{"compound": "trigonal Pt2Ga3", "space_group": "#164", "system": "structure optimized with r2SCAN", "method": "LAK", "ρ₀λ product along a (constant mean free path approximation) [×10⁻¹⁶ Ω m²]": 14.2, "product of bulk resistivity and electron mean free path for current along c, with constant mean free path [×10⁻¹⁶ Ω m²]": 28.1, "resistivity × mean free path (constant MFP, based on direction-averaged conductivity) [×10⁻¹⁶ Ω m²]": 17.0}
{"compound": "Si(100)-(2×1), with one OH and one H on each dimer, and every OH on the same side of the row", "system": "reaction O-[C3H9Si]* + Ru(EtCp)2 → O-Ru(EtCp)* + [C3H9Si]EtCp (Ru(EtCp)2 = bis(ethylcyclopentadienyl)ruthenium) at a full inhibitor layer of (dimethylamino)trimethylsilane (bound by SiMe3(NMe2) + H* → SiC3H9* + C2H7N; 3.4 per nm²), less one molecule per cell,, 1.18 nm² cell, gas at 10 Pa", "method": "transition-state theory on r2SCAN+rVV10", "remark": "not checked against measurements; from a constrained structure, not a true saddle; with estimated vibrations", "log10 of the prefactor of the reaction from the adsorbed state in s⁻¹ at 250 °C": 11.1, "log10 of the rate constant from the adsorbed state in s⁻¹ at 250 °C": -37.3}
{"compound": "gaseous ZrS", "system": "name: zirconium monosulfide", "method": "ωB97M-V//ωB97X-D3(BJ)", "remark": "a ground state's spin is unsure; spin-contaminated; not a one-electron transition, so may not be a spectrum's first strong band", "contribution of zirconium 5s atomic orbitals to the molecular orbital that loses an electron on vertical ionization [%]": 60, "contribution of zirconium 4d atomic orbitals to the molecular orbital that loses an electron on vertical ionization [%]": 36, "fraction of the orbital vacated by vertical ionization not spanned by the occupied free-atom shells [%]": 4, "rms radius of the hole orbital for vertical ionization [angstrom]": 1.8}
{"compound": "metathesis reaction Al(CH3)2Cl + BH3 → AlH(CH3)2 + BH2Cl in the gas phase", "method": "collision-limit rate theory on PBE0-D3(BJ)//ωB97X-D3(BJ)", "remark": "not checked against measurements; no saddle was found, and the real rate may be far lower", "base-10 logarithm of an upper limit to the limiting high-pressure rate constant k∞ in cm³ molecule⁻¹ s⁻¹ at 100 °C": -18.4, "base-10 logarithm of an upper limit to the limiting high-pressure rate constant k∞ in cm³ molecule⁻¹ s⁻¹ at 200 °C": -16.3, "base-10 logarithm of an upper limit to the limiting high-pressure rate constant k∞ in cm³ molecule⁻¹ s⁻¹ at 300 °C": -14.9, "base-10 logarithm of an upper limit to the limiting high-pressure rate constant k∞ in cm³ molecule⁻¹ s⁻¹ at 400 °C": -13.9}
{"compound": "low-density a-InGaZnO4 (ρ = 5.53 g/cm³)", "system": "Zn atom (bonded to 4 O; 3.36 Å from the defect) at an O vacancy (charge +2; the missing O was bonded to 1 In and 2 Ga; nearest metals In at 2.1 Å, Ga at 2.6 Å, Ga at 2.6 Å, In at 3.3 Å and Zn at 3.4 Å)", "method": "LAK on r2SCAN geometries", "remark": "such values missed their lab check; a learned potential made the glass", "C_Q(⁶⁷Zn) [MHz]": 21.2}
{"compound": "gas-phase dissociative ionization e⁻ + TiCl4(PMe3) → TiCl3(PMe3) + Cl⁺ + 2 e⁻", "method": "PBE0-D3(BJ)//ωB97X-D3(BJ)", "remark": "not checked against measurements", "thermodynamic energy threshold E_thr at 0 K [eV]": 16.19}
{"compound": "OH-terminated α-cristobalite SiO2(101) bearing 4.9 single Si–OH groups per square nanometer", "system": "O atom (in C4H10AlO4; bonded to 2 O) of the adsorbed product of the step O-AlMe(OiPr)* + O3 → O-AlMe(OCMe2-OOOH)* (earlier: AlMe2(OiPr) monomer binds at O-H and loses Me as CH4), adsorbate coverage of 0.61 per nm²", "method": "r2SCAN ΔSCF on r2SCAN+rVV10 geometries", "remark": "its lab check passed, but had no case like this; the product may have lower forms; less sure, as electrons probably drifted into a level that the hole pulls down", "O 1s core-level binding energy (CLBE, from the surface's pre-adsorption vacuum level, aligned to one measured peak) [eV]": 540.29, "oxygen 1s core-electron binding energy shift (ΔCEBE) from the same level in the substrate [eV]": 2.32, "O 1s XPS shift due to final-state effects, measured from the substrate's own peak [eV]": -0.32}
{"compound": "ZnF2(110)", "system": "ligand transfer F* + Al(CH3)3 → CH3* + AlF(CH3)2, which hands CH3 to a top Zn atom (originally bonded to 5 F), 1.65 nm² cell", "method": "ωB97M-V//r2SCAN+rVV10", "remark": "r2SCAN+rVV10 missed its lab check on barriers; a lower path may exist; no saddle was found; the barrier may be largely the molecule's release from another site", "activation barrier relative to the adsorbed state [eV]": 1.84}
{"compound": "wurtzite-type AlN with scandium substituted on 33.3% of the cation sites", "system": "(0001) film, -3% epitaxial strain, one Al32Sc16N48 SQS supercell", "method": "DFT (PBEsol)", "remark": "the same calculation in r2SCAN+rVV10 missed its lab check", "thickness-mode electromechanical coupling coefficient kt² [%]": 7.9}
{"compound": "α-calcium fluoride", "system": "calcium-site vacancy adjacent to a fluorine self-interstitial, charge -1, atom: F with 1 F at 1.43 Å, part of the defect", "method": "DFT (r2SCAN)", "net Bader charge on F in the ground state [e]": 0.07}
{"compound": "orthorhombic ZrBi", "space_group": "#63", "system": "r2SCAN-relaxed structure, a < b < c", "method": "DFT (PBEsol)", "ballistic conductance per unit area across the (111) plane [×10¹⁵ S/m²]": 0.244}
{"compound": "orthorhombic ZrRhGe", "space_group": "#62", "system": "at the r2SCAN equilibrium geometry, lattice constants ordered b < a < c", "method": "LAK", "ballistic conductance per unit area across the (111) plane [×10¹⁵ S/m²]": 0.447}
{"compound": "aniline adsorbed on TiN(111), with a full layer of O in the places of the next N", "system": "coverage 1.08 per nm², intact", "method": "vdW-DF2", "remark": "not checked against measurements; an idealized termination; a bond of the surface opens", "adsorption energy, defined as E(adsorbate/surface) − E(surface) − E(free adsorbate) [eV]": -1.12}
{"compound": "surface reaction Al(C2H5)2I_ads → Al(C2H5)I_ads + C2H5_ads at the Al/Sc-terminated (111) surface of Al3Sc", "method": "harmonic transition-state theory on rev-vdW-DF2", "remark": "this method missed its lab check on barriers; an adsorbate has partly split", "log10 of the forward rate coefficient in s⁻¹ at 200 °C": 5.0, "log10 of the forward rate coefficient in s⁻¹ at 300 °C": 6.2, "log10 of the forward rate coefficient in s⁻¹ at 400 °C": 7.1}
{"compound": "substrate-free film of 2 cation layers cut parallel to (001) from crystalline GeO2 of the α-PbO2 structure type (Pbcn)", "system": "bare slab, Miller indices for a 4.3 × 5.3 × 4.8 Å cell", "method": "r2SCAN on r2SCAN+rVV10 geometries", "remark": "not checked against measurements", "bulk energy difference ΔE (parent crystal minus P42/mnm rutile) [meV per cation]": 108.8}
{"compound": "pristine amorphous HfO2 surface", "system": "reaction Hf* + 4 Hacac(g) → Hf vacancy holding 4 H + Hf(acac)4(g) at a top Hf atom (originally bonded to 5 O), 1.19 nm² surface cell", "method": "r2SCAN+rVV10", "remark": "this method missed its lab check on which materials etch; one patch of a glass that a learned potential made", "overall reaction energy per atom removed [eV]": -4.00}